Computed values

[B2GP-PLYP-D3(BJ)//ωB97X-D3(BJ)] gaseous n-C4H10, name: butane: adiabatic IE = 10.15 eV
[ωB97M-V//ωB97X-D3(BJ)] the gas-phase dissociative ionization e⁻ + NH2OH → NH2 + OH⁺ + 2 e⁻, parent molecule: hydroxylamine: 0 K thermochemical threshold energy = 15.65 eV
[HSE06 hybrid DFT] alpha-quartz SiO2 (space group P3221), Al(Si)-As(Si), charge +1, spin 1/2, about C1 symmetry, nucleus: As with 4 O at 1.65 to 1.68 Å, part of the defect, 4.05 Å from the atom with the most spin (remark: HSE06, which gave the structure, may spread the hole too far; the isotropic part lacks core polarization; in a test radical the isotropic part was over 25% off the all-electron value): ⁷⁵As A-tensor principal value closest to zero = -0.99 MHz, intermediate-magnitude principal value of the ⁷⁵As hyperfine tensor = -1.39 MHz, arsenic-75 hyperfine tensor eigenvalue with the largest absolute value = -1.55 MHz
[r2SCAN meta-GGA] cubic W (space group Im-3m), one nitrogen atom captured by a single vacancy, N at a site neighboring 5 W: ħω_min of the three N normal modes (frozen host) = 64 meV, intermediate ħω of the three localized N modes in a rigid host lattice = 64 meV, vibrational quantum hν of N in a rigid host (stiffest of three modes) = 71 meV
[r2SCAN meta-GGA] amorphous In-Ga-Zn-O (In:Ga:Zn = 3:1:2), O atom (bonded to 2 In and 2 Zn; 3.94 Å from the defect) at interstitial H (charge -1; as H on metal; nearest metals Ga at 1.6 Å, Zn at 2.1 Å, In at 3.1 Å, Zn at 3.2 Å and In at 3.3 Å) (remark: not checked against measurements; a learned potential made the glass; usually not the lowest form at this charge; includes a lasting rearrangement of the glass; without the cell's charged background, about 0.2 eV higher per unit of positive charge; with the core hole its sign may differ): O 1s XPS binding energy shift (initial-state approximation) referenced to the mean of all O sites in the defect-free film = -0.25 eV, initial-state O 1s core-level binding energy shift relative to the same atom in the defect-free structure = -0.11 eV
[PBEsol on HSE06 geometries] wurtzite GaN (space group P63mc), Zn on Ga's site, charge 0, spin 1/2, about Cs symmetry: total gallium spin population = 0.01 electrons, total nitrogen spin population = 0.96 electrons, total zinc spin population = 0.03 electrons
[r2SCAN meta-GGA] low-density a-InGaZnO4 model with ρ = 5.53 g·cm⁻³, Zn atom (bonded to 4 O; 2.89 Å from the defect) at interstitial H (charge -1; as a hydroxyl; nearest metals Ga at 2.2 Å, Zn at 2.4 Å, In at 2.7 Å, Ga at 2.8 Å and Zn at 2.9 Å) (remark: such values missed their lab check; a learned potential made the glass; metals trap two of the electrons, and in HSE06 such forms are almost never as stable as charge +1; includes a lasting rearrangement of the glass): QCC C_Q for Zn-67 = 35.6 MHz, quadrupolar asymmetry parameter ηQ = 0.60
[r2SCAN-D4//ωB97X-D3(BJ)] gas-phase dissociative ionization e⁻ + SeCl(SMe) → Se(SMe)⁺ + Cl + 2 e⁻ (remark: not checked against measurements): 0 K thermochemical threshold energy = 10.88 eV
[PBE0-D3(BJ)//ωB97X-D3(BJ)] gaseous NClBr2, name: dibromochloroamine: vertical ionization potential = 9.75 eV
[r2SCAN+rVV10 with HSE06 band edges] AlSb, As(i) (remark: a lower state may be missing; a charge may not be stable; such peaks were too low in GaN): emission maximum assuming radiative electron capture by a center of charge 0 = 0.83 eV
[r2SCAN+rVV10] paired Sc_Ga and V_N at the 180° DW on (21-30) in wz-GaN, IDB* inversion domain boundary, kinks every 2½ unit cells, wall step by motion of these kinks, defect charge +1, positions (0.333, 0.667, 0) and (0.333, 0.667, -0.5) in units of the nonpolar parent's lattice vectors, 1 defect per 87 Å² of wall (remark: not checked against measurements; uncorrected for its images' field, which can attract the wall): energy barrier for the domain wall to step through the defect in the easier direction = 0.550 eV, barrier to the wall stepping through the defect in the less favourable direction = 0.555 eV, overall barrier to wall passage through the defect, lower-barrier direction = 1.565 eV, overall barrier to wall passage through the defect, higher-barrier direction = 1.622 eV
[RPBE//rev-vdW-DF2] CH3CH(C)CH3 adsorbed on NiAl(110) exposing both Al and Ni atoms (remark: the same calculation in rev-vdW-DF2 missed its lab check): formation energy referenced to gas-phase CH4 and H2 = 4.40 eV
[r2SCAN+rVV10] C at the coincidence interface of Cu(111) with two sheets of graphene, most stable interstitial site, one solute atom per 0.66 nm², matched at 12:13 surface cells, rotated by 16.1°, graphene strained by -1.5% and -1.5% (remark: not checked against measurements; an idealized interface, with no sites tried inside the graphene): segregation energy from interstitial solution in bulk copper (negative when the solute is bound) = -0.25 eV
[r2SCAN+rVV10 + harmonic transition-state theory on rescaled r2SCAN geometries and vibrations] Hf (space group P63/mmc), O migration by the interstitial mechanism, in the fastest direction, nearly isotropic, under 1 bar of O2, as if the solution stayed dilute and no compound formed (remark: the same calculation in r2SCAN missed its lab check on diffusivities; beyond the dilute limit, so only a formal value): log₁₀[Φ/(atoms m⁻¹ s⁻¹)] at 100 °C = 69.5, log₁₀[Φ/(atoms m⁻¹ s⁻¹)] at 400 °C = 46.5, log₁₀[Φ/(atoms m⁻¹ s⁻¹)] at 800 °C = 35.9
[r2SCAN+rVV10//PBE0-D3(BJ)] gas-phase reaction Si2Cl6 → 2 SiCl3 (remark: not checked against measurements): enthalpy of reaction at 298 K = 289.9 kJ mol⁻¹
[CCSD(T)//ωB97X-D3(BJ)] ionizing collision of an electron with a free BBr2I molecule producing BBr2 + I⁺ + 2e (remark: not checked against measurements): 0 K thermochemical threshold energy = 13.58 eV
[scalar-relativistic LDA] strontium–cadmium neutral-atom pair in isolation, lowest state found, head-on (180° c.m. scattering), c.m. energies (remark: not checked against measurements): r_min(E = 1 eV) = 2.585 Å, r_min(E = 3 eV) = 2.242 Å, r_min(E = 10 eV) = 1.828 Å, r_min(E = 30 eV) = 1.493 Å, r_min(E = 100 eV) = 1.175 Å, r_min(E = 300 eV) = 0.923 Å
[rev-vdW-DF2] Al(CH3)Cl adsorbed on Al-terminated γ-TiAl(110): shortest Al-Ti distance (adsorbate Al, surface Ti) = 2.66 Å, shortest Al_ads–Al_surf distance = 2.86 Å, shortest Cl-Al distance (adsorbate Cl, surface Al) = 2.35 Å, intra-adsorbate Al–C bond length = 1.98 Å, intra-adsorbate C–H bond length = 1.10 Å, intra-adsorbate Al–Cl bond length = 2.44 Å
[detailed balance with unit sticking on optB88-vdW//rev-vdW-DF2] SiBr4 adsorbate on TaSi2(10-12), Si-terminated (remark: the same calculation in rev-vdW-DF2 missed its lab check on binding energies): log10 k_des (s⁻¹) at 200 °C = 10.4, log10 k_des (s⁻¹) at 300 °C = 11.4, log10 k_des (s⁻¹) at 400 °C = 12.1
[ωB97M-V/C-PCM//B3LYP-D4] the aqueous cleavage of the Zn-O bond of Zn(OH)(H2O)2-OIn(OH)2(H2O) (a cluster model of an oxide of In, Ga, Zn or Sn, such as IGZO or ITO) by H2O2 (keeping its O-O bond), 3 further explicit waters, etchant at 1 mol/L, a path on which the metal first binds the new group (remark: this method missed its lab check; the metal has fewer neighbors than in many solids, so may react far more easily than its film; the metal may hold too few waters; ωB97M-V's barriers on metals are below measured ones; forms with a further bridge, which can be much lower, were left out): Gibbs free energy barrier at 25 °C (largest rise from the reactants or any preceding minimum) = 35.9 kJ mol⁻¹, log10(k_Eyring/s⁻¹) per bond at 25 °C with 1 mol/L etchant = 6.5
[RPBE//rev-vdW-DF2] RuF3* dissociation to RuF2* + F* over the Ru/Si-terminated CsCl-type RuSi(110) slab (remark: this method puts whole depositions too far uphill): reaction energy at infinite separation of the adsorbed species = -0.44 eV
[r2SCAN+rVV10] a shorted capacitor of tetragonal (P4mm) BaTiO3 (001) between Al(001) electrodes, 16 cation planes thick, ending in TiO2 below and BaO above, fcc Al strained to fit the film, abrupt single-domain model (remark: not checked against measurements): algebraically smaller principal strain of the electrode made commensurate with the film (compression negative) = -0.5 %, major principal strain imposed on the electrode to fit the film (positive in tension) = -0.5 %
[ωB97X-D3(BJ)] gaseous Ru(allyl)Cl(CO)2⁻, doublet, anion of: (allyl)dicarbonylchlororuthenium: ZPVE = 2.415 eV
[r2SCAN meta-GGA] Si, Os(i), most favourable atomic arrangement for each defect charge: relaxation volume (charge state +1, electron reservoir at the VBM) = 1.7 Å³, relaxation volume of the defect with charge +1, electron chemical potential at the CBM = -1.2 Å³, min. slope of formation energy vs. (001) biaxial tensile strain across orientational variants of the defect, q = +1, EF = VBM = -27 meV/%, max. slope of formation energy vs. (001) biaxial tensile strain across orientational variants of the defect, q = +1, EF = VBM = 15 meV/%, rate of change of the formation energy with uniaxial-stress tensile strain along [110], q = +1, Fermi energy at the valence band edge, lowest value over orientations = -13 meV/%, maximum strain derivative of the defect formation energy over orientations, uniaxial tension along [110], charge state +1, Fermi level at the VBM = 7 meV/%
[PBE0-D4//rev-vdW-DF2] sublimation 1/4 Cu4(C3H9O3P)4(O2CCF3)4(s) → CuC5F3H9O5P(g) (C3H9O3P has SMILES COP(OC)OC), type: molecular crystal, space group: P-1, Z (primitive): 2, model: ordered (actual crystal disordered) (remark: the same calculation in rev-vdW-DF2 missed its lab check on differences between like compounds): electronic sublimation energy (no vibrational corrections) = 140.0 kJ mol⁻¹, molar sublimation enthalpy Δ_subH_m(298 K) = 135.4 kJ mol⁻¹
[ωB97M-V//PBE0-D3(BJ)] gas-phase reaction GaH2(OH) → GaH2 + OH (remark: not checked against measurements): enthalpy of bond dissociation at 298 K = 447.7 kJ mol⁻¹, G(products) − G(reactants) at 298 K and 1 bar = 404 kJ mol⁻¹, G(products) − G(reactants) at 500 K and 1 bar = 375 kJ mol⁻¹, G(products) − G(reactants) at 700 K and 1 bar = 345 kJ mol⁻¹
[binary-encounter-Bethe (BEB) theory on Hartree-Fock orbitals with an ωB97M-V threshold] gaseous SrF2, name: strontium difluoride (remark: not checked against measurements): total cross section for ionization by electron impact at 100 eV = 5.63 Å², total cross section for ionization by electron impact at 200 eV = 4.87 Å², total cross section for ionization by electron impact at 500 eV = 3.08 Å², total cross section for ionization by electron impact at 1000 eV = 1.93 Å²
[PBE0-D3(BJ)/SMD//B3LYP-D4] aqueous cleavage of the Si-O bond of Si(C3H7)(OH)2-OSiH3 (a cluster model of a low-k film or a silane's monolayer) by F⁻, 3 additional explicit water molecules, 1 M etchant, associative mechanism (remark: this method missed its lab check): Gibbs free energy barrier at 25 °C (largest rise from the reactants or any preceding minimum) = 70.7 kJ mol⁻¹, log10(k_Eyring/s⁻¹) per bond at 25 °C with 1 mol/L etchant = 0.4
[scalar-relativistic r2SCAN] nitrogen–silicon neutral-atom pair in isolation, lowest-lying state found, classical elastic scattering, repulsive part of the interaction, vs. relative kinetic energy (remark: not checked against measurements; the basis may hold a barely bound electron too tightly): transport cross section at 3000 eV = 0.156 Å²
[PBEsol + Boltzmann transport with electron-phonon scattering] B2 LuAu (space group Pm-3m) (remark: the same calculation in r2SCAN missed its lab check): electron-phonon resistivity ρe-ph at T = 295 K = 17.8 μΩ·cm, electron mean free path λ at 295 K, from the ρλ product and the phonon-limited resistivity = 6.36 nm
[PBE0-D3(BJ)//ωB97X-D3(BJ)] gas-phase electron-impact dissociative ionization Bi(NH2) + e⁻ → NH2⁺ + Bi + 2e⁻ (remark: not checked against measurements): 0 K thermochemical threshold energy = 13.13 eV
[rev-vdW-DF2] hexagonal Pd2Si (space group P-62m), (10-11) facet, outer planes as cut: PdSi/Si/Pd/Pd at depths of 0.0/0.5/0.7/1.2 Å (remark: not checked against measurements): surface energy γ (at mid-range chemical potentials) = 1.75 J/m2, surface energy γ (Si-poor limit) = 1.81 J/m2, surface energy γ (Si-rich limit) = 1.69 J/m2